Compound, Space group, Case, Method, Remark, Density of states within about 0.4 eV of the Fermi level [states/eV per atom]
As1 In4 P1 Sb2, "R3m, No. 160", "neutral P-on-As antisite (PAs), supercell of 32 atoms", LDA, doubtful, 0.071
Hf4CN3, Pm-3m, "Zr substituting for Hf (next to 2 C and 4 N), 1 in 16", PBE, -, 0.284